{"compound": "36H-silicon carbide", "system": "-1.5% biaxial strain parallel to (0001)", "method": "DFT (PBEsol)", "electron effective mass [m_e]": 0.52, "experiment": "unstrained SiC (α, wurtzite, P63mc): electron mass 0.6 m_e"}
{"compound": "PbGeBr4", "space_group": "P2/m, monoclinic", "method": "optB88-vdW", "electron effective mass [m_e]": 0.38}
{"compound": "B7NP6", "space_group": "I-4m2, tetragonal", "method": "r²SCAN+D3(BJ)", "electron effective mass [m_e]": 0.34}
{"compound": "Y3Sc3Ta2O14", "space_group": "C2, monoclinic", "method": "mBJ", "electron effective mass [m_e]": 1.44}
{"compound": "ordered Mg0.25Hg0.75Se", "space_group": "C2/m, monoclinic", "method": "WC", "remark": "doubtful: the gap is so narrow that the bands may be inverted", "electron effective mass [m_e]": 0.40}
{"compound": "YTaN2O", "space_group": "P4mm", "method": "r2SCAN meta-GGA", "electron effective mass [m_e]": 0.27}
{"compound": "γ-SeO2", "space_group": "Pmc21", "system": "-2% biaxial strain in the (001) plane", "method": "r²SCAN+D3(BJ)", "remark": "doubtful", "electron effective mass [m_e]": 1.63}
{"compound": "thiourea (CH4N2S)", "space_group": "Pnma, orthorhombic", "system": "+2.4% [001] uniaxial strain, lateral dimensions fixed", "method": "rVV10", "electron effective mass [m_e]": 1.47}
{"compound": "tin monosulfide", "space_group": "P2_1/m, monoclinic", "method": "HSE06 hybrid DFT", "electron effective mass [m_e]": 0.22, "experiment": "SnS (orthorhombic, Pnma): electron mass 0.45 m_e (density-of-states)"}
{"compound": "SrMgO4", "space_group": "C2, monoclinic", "system": "+1.5% biaxial strain parallel to (100)", "method": "WC", "electron effective mass [m_e]": 1.33}
{"compound": "GaB3NPAs2", "space_group": "Cm, monoclinic", "method": "DFT-LDA", "electron effective mass [m_e]": 0.48}
{"compound": "In4Al3PAs6", "space_group": "R3m", "method": "r²SCAN-L", "electron effective mass [m_e]": 0.07}
{"compound": "C4H6N4O3S2", "space_group": "P-1, triclinic", "system": "P = 3 GPa", "method": "N12", "electron effective mass [m_e]": 2.62}
{"compound": "germanium tetrabromide", "space_group": "C2/c, monoclinic", "system": "P = 8 GPa", "method": "r²SCAN+D3(BJ)", "electron effective mass [m_e]": 0.98}
{"compound": "In2Ga3P4Sb", "space_group": "Cm", "system": "-2.4% uniaxial strain along [010]", "method": "r2SCAN meta-GGA", "electron effective mass [m_e]": 0.09}
{"compound": "Li7SbO6", "space_group": "R3, rhombohedral", "method": "mBJ", "electron effective mass [m_e]": 0.94}